Q: What does r2SCAN give for Sc8In2AlGa (Imm2) (+4.5% biaxial strain in the (100) plane)?
A: The longest distance from Al to its first shell of neighbours is 3.417 Å and the strain normal to the (100) plane is -3.579 %.

Task: estimate the PBEsol result for Ba<sub>3</sub>FeSb<sub>2</sub>O<sub>6</sub> (P-3m1).
Answer: computed band gap 0.0 eV